We ran DFT-r2SCAN on trigonal LiZrSe$_{2}$ (P$\bar{3}$m1) and found that its Zr 4d orbital occupancy per atom is 2.9, its Se 4p orbital occupancy per atom is 4.8 and its E$_{F}$-referenced center of mass of the occupied Se 4p partial DOS is -4.15 eV.